Pd4Pt4Ag (space group I4/mmm)
functional: r2SCAN+SOC
remark: doubtful: it includes the strain energy of another functional's geometry
mixing energy relative to Pt<sub>8</sub>Ag and Pd<sub>8</sub>Ag in the I4/mmm structure: -32.66 meV atom⁻¹